DFT results

monoclinic In5P2AsNSb (Cm, No. 8) by BLYP (remark: doubtful: it includes the strain energy of another functional's geometry) -> mixing enthalpy with respect to Cm In5P2As2Sb and Cm In5P2N2Sb 18.08 meV atom⁻¹